Computed values

r²SCAN with HSE06 band edges gives an interstitial Fe atom (Feᵢ) in polar orthorhombic HfO₂ (space group Pca2₁, orthorhombic) (at the chemical-potential limit giving the lowest formation energy, Δμ(Fe) = 0 eV (elemental reference)) (remark: a lower state may be missing; not checked against measurements) a defect formation energy of the +4 charge state for EF at the valence band edge of -5.77 eV, a defect formation energy of the +3 charge state for EF at the valence band edge of -4.61 eV, a defect formation energy of the +2 charge state for EF at the valence band edge of -2.44 eV, a defect formation energy of the +1 charge state for EF at the valence band edge of 0.77 eV, a defect formation energy of the 0 charge state for EF at the valence band edge of 5.05 eV and a defect formation energy of the -1 charge state for EF at the valence band edge of 9.48 eV.